Calculated properties

Sn2Sc6O (space group Fm-3m) / MACE-MPA-0 (machine-learned potential) / longitudinal speed of sound in a polycrystal: 5.327 km/s / transverse speed of sound in a polycrystal: 2.864 km/s / elastic Debye temperature: 348.3 K
Zn3Ru, (100) slab, ≈7-Å-thick layer / PBEsol / work function: 4.42 eV
Ga4BNP4 (space group Cm), (010) surface, 3.6 Å film / HSE06 / computed band gap: 2.63 eV
VAlO4 (space group Fd-3m) / PBEsol / volume: 11.0 Å³ per atom